NiCr3V4 (Pmmm) by r²SCAN → intraband plasma frequency 4.32 eV, root mean square (RMS) electron velocity on the Fermi surface 3.71 ×10⁵ m/s, ρλ 11.0 ×10⁻¹⁶ Ω m², lowest plasma frequency ωp 3.91 eV, maximum plasma frequency 4.88 eV, figure of merit ρλ along the optimal transport axis 8.08 ×10⁻¹⁶ Ω m²